Mn2Fe2CoNi3 intermetallic (P4mm), P = 10 GPa; PBEsol (remark: doubtful); magnetization M 0.9 μB per atom
TiWN2 (titanium tungsten nitride) (P-6m2), P = 2 GPa; PBEsol; N(E) within ~0.2 eV of EF 0.468 states/eV per atom; Fermi-surface average of vF 2.508 10⁵ m/s
CdS (cadmium(II) sulfide) (P63mc), lattice parameters set to CdSe values; PET-OMAD-S (machine-learned potential); C44 17.28 GPa; ν_VRH 0.253; polycrystalline longitudinal sound velocity 3.692 km/s; vt (polycrystal) 2.123 km/s; θD^el 230.7 K; vs experiment: unstrained CdS (P63mc): longitudinal speed of sound = 4.5 km/s (300 K), transverse speed of sound = 1.8 km/s (300 K); unstrained CdS (hexagonal, P63mc): C44 = 15.04 GPa (single crystal, constant electric field), Poisson's ratio = 0.38 (polycrystal, 293 K); unstrained CdS (wurtzite, P63mc): Debye temperature = 219 K (0 K)
PdFe intermetallic (P-6m2); EAM (force field); bulk modulus 160 GPa